amorphous InGaZnO4 (cooled at 270 K/ps), O atom (bonded to 1 In and 2 Ga; 3.98 Å from the defect) at interstitial H (charge -1; as a hydroxyl; nearest metals Zn at 2.1 Å, Ga at 2.3 Å, Ga at 2.5 Å, In at 2.9 Å and In at 3.2 Å)
functional: r2SCAN
remark: such values missed their lab check; a learned potential made the glass; metals trap two of the electrons, and in HSE06 such forms are almost never as stable as charge +1; includes a lasting rearrangement of the glass; the sign means little, as η is near 1
nuclear quadrupole coupling constant C_Q of ¹⁷O: -4.11 MHz
electric-field-gradient (EFG) asymmetry η: 0.92